{"formula": "orthorhombic Ir₂NiCr", "sg": "Pmmm", "xc": "DFT-r2SCAN", "DOS at EF with SOC [per eV per atom]": 1.10, "cohesive energy Ec including the spin-orbit interaction [eV per atom]": 5.32}
{"formula": "orthorhombic IrCa₇N₆", "sg": "Ibam", "xc": "DFT-r2SCAN", "mean Ir spin magnetic moment including the spin polarization it induces [Bohr magnetons]": 2.45}